At the r2SCAN+rVV10 level, the (010) surface of TlHo3(AsO4)4 (space group Pmmn) (remark: 4f levels left out) shows a semilocal ionisation energy of 8.28 eV and a semilocal electron affinity of 5.29 eV.
At the DFT-r2SCAN level, the (211) surface of Y₂Zr₂O₇ (space group Fd3̄m) (against: GaAs) (remark: a learned potential puts a cut that couldn't be used 0.30 J/m² lower) shows a semilocal ionisation energy of 5.14 eV and a semilocal electron affinity of 1.73 eV.
According to r2SCAN+rVV10, the (100) surface of Cs₂Lu₄MgTe₈ (space group Pmma) has a semilocal ionisation energy of 4.76 eV and a semilocal electron affinity of 3.44 eV.
At the r2SCAN+rVV10 level, the (0001) surface of Y₂Sc₂O₄(OH)₂Se (space group R3̄m) shows a semilocal ionisation energy of 1.48 eV and a semilocal electron affinity of -0.34 eV.
According to DFT-r2SCAN, the (0001) surface of LiTm₂PS₂ (space group P3̄m1) (against: TiO2) (remark: 4f levels left out) has a semilocal ionisation energy of 3.97 eV and a semilocal electron affinity of 3.05 eV.
At the r2SCAN+rVV10 level, the (010) surface of InO(NO₃) (space group Pcca) shows a semilocal ionisation energy of 8.92 eV and a semilocal electron affinity of 6.79 eV.
According to r2SCAN+rVV10, the (100) surface of RbTa₂SbO₈ (space group P2/c) has a semilocal ionisation energy of 3.80 eV and a semilocal electron affinity of 0.48 eV.
At the r2SCAN+rVV10 level, the (102) surface of SrSnF₆ (space group P4₂/m) (atoms: as cut, against: CdTe) shows a semilocal ionisation energy of 10.22 eV, a semilocal electron affinity of 4.30 eV, a barrier for electrons from CdTe without a hybrid of 0.04 eV, a barrier for holes from CdTe without a hybrid of 4.72 eV and a limiting barrier from CdTe without a hybrid of 0.04 eV.
According to r2SCAN+rVV10, the (112̄0) surface of Al₂Si₇C₇N₂ (space group P3m1) (against: TiO2) has a semilocal ionisation energy of 5.13 eV and a semilocal electron affinity of 4.55 eV.
According to r2SCAN+rVV10, the (110) surface of LiCdAlTe3 (space group C2221) (remark: about 0.8 eV more on a face of like energy) has a semilocal ionisation energy of 5.05 eV and a semilocal electron affinity of 2.73 eV.
At the r2SCAN+rVV10 level, the (010) surface of Cs₂SiAs₂ (space group Ibam) (remark: about 0.5 eV less on a face of like energy) shows a semilocal ionisation energy of 2.12 eV and a semilocal electron affinity of 0.74 eV.
According to r2SCAN+rVV10, the (0001) surface of Hg2(BF4)F3 (space group R-3m) (remark: the crystal distorts in a learned potential) has a semilocal ionisation energy of 9.39 eV and a semilocal electron affinity of 7.58 eV.
According to r2SCAN+rVV10, the (001) surface of Rb4NaY2TaO8 (space group Cmce) has a semilocal ionisation energy of 1.31 eV and a semilocal electron affinity of -2.20 eV.
According to r2SCAN+rVV10, the (0001) surface of HgScIO₆ (space group P3̄1c) has a semilocal ionisation energy of 7.59 eV and a semilocal electron affinity of 6.06 eV.
According to r2SCAN+rVV10, the (001) surface of ZrWMoO₈ (space group P2₁) has a semilocal ionisation energy of 8.89 eV and a semilocal electron affinity of 7.14 eV.
According to r2SCAN+rVV10, the (100) surface of cubic BaSnO₃ (space group Pm3̄m) (against: water) (remark: from the mean of two faces 2.0 eV apart) has a semilocal ionisation energy of 5.05 eV and a semilocal electron affinity of 3.37 eV. Experiment gives BaSnO3 (Pm-3m) an ionisation energy of 7.01 eV and an electron affinity of 3.91 eV.